Simulation summary

AgCu4P3O12 in C2/c, #15 | r²SCAN shifted to the HSE06 gap | n at 589 nm along the indicatrix axis 5° from the crystallographic c axis 1.77 | refractive index nearly perpendicular to (100) at a wavelength of 589 nm 2.04 | refractive index nb at 589 nm 2.08
LiGdBr4 in I41/a | r²SCAN+rVV10 shifted to the HSE06 gap | ordinary index no at 589 nm (E ⊥ c) 1.91 | refractive index along the c axis at 589 nm 1.93
PbAc2At2 in R-3m, #166 | r²SCAN+rVV10 shifted to the HSE06 gap | ordinary index no at 589 nm (E ⊥ c) 2.99 | refractive index along the c axis at 589 nm 3.56
AlGaBaTe4 in P4/nbm, #125 | r²SCAN+rVV10 shifted to the HSE06 gap | ordinary index no at 589 nm (E ⊥ c) 2.87 | refractive index along the c axis at 589 nm 3.15
MgBa2Sb2 in Cmc21, #36 | r²SCAN+rVV10 shifted to the HSE06 gap | refractive index na at 589 nm 4.00 | refractive index nb at 589 nm 3.78 | refractive index along the c axis at 589 nm 3.94
MnMgBi2S4Br2 in C2/m, #12 | r²SCAN shifted to the HSE06 gap | n at 589 nm along the indicatrix axis 23° from the crystallographic c axis 2.66 | n (λ = 589 nm, E at 25° to a) 2.95 | refractive index nb at 589 nm 3.01
AgAtCl2 in C2/m | r²SCAN+rVV10 shifted to the HSE06 gap | refractive index nb at 589 nm 2.08 | n (λ = 589 nm, E at 30° to a) 2.25 | n at 589 nm along the indicatrix axis 31° from the crystallographic c axis 3.20
TiHfSi2O8 in I-4m2, #119 | r²SCAN shifted to the HSE06 gap | ordinary index no at 589 nm (E ⊥ c) 2.04 | refractive index along the c axis at 589 nm 2.10
CdH2Cl2 in C2/m | r²SCAN+rVV10 shifted to the HSE06 gap | n at 589 nm along the indicatrix axis 5° from the crystallographic c axis 1.67 | refractive index nb at 589 nm 1.72 | refractive index nearly perpendicular to (100) at a wavelength of 589 nm 1.74
C3H15Mo3N3S4 in P-1, #2 | r²SCAN+rVV10 shifted to the HSE06 gap | n at 589 nm along the indicatrix axis 8° from the crystallographic c axis 2.39 | n (λ = 589 nm, E at 36° to b) 2.43 | n (λ = 589 nm, E at 40° to a) 2.43
LaAuO in P4/nmm | r²SCAN shifted to the HSE06 gap | ordinary index no at 589 nm (E ⊥ c) 4.39 | refractive index along the c axis at 589 nm 4.41
C8H8ClNO in Cc, #9 | r²SCAN+rVV10 shifted to the HSE06 gap | n at 589 nm along the indicatrix axis 37° from the crystallographic c axis 1.67 | refractive index nb at 589 nm 1.81 | n (λ = 589 nm, E at 45° to a) 1.92
SrCa2CrF8 in Pmmm | r²SCAN+U shifted to the HSE06 gap | refractive index na at 589 nm 1.47 | refractive index nb at 589 nm 1.48 | refractive index along the c axis at 589 nm 1.49
MgCuRbSe2 in Cmme, #67 | r²SCAN+rVV10 shifted to the HSE06 gap | refractive index na at 589 nm 2.22 | refractive index nb at 589 nm 2.20 | refractive index along the c axis at 589 nm 2.24
Zn2KCs3Br8 in P-3m1, #164 | r²SCAN+rVV10 shifted to the HSE06 gap | ordinary index no at 589 nm (E ⊥ c) 1.72 | refractive index along the c axis at 589 nm 1.75
MgAgGe2O6 in C2/c, #15 | r²SCAN shifted to the HSE06 gap | n (λ = 589 nm, E at 27° to a) 1.84 | refractive index nb at 589 nm 2.22 | n at 589 nm along the indicatrix axis 38° from the crystallographic c axis 2.49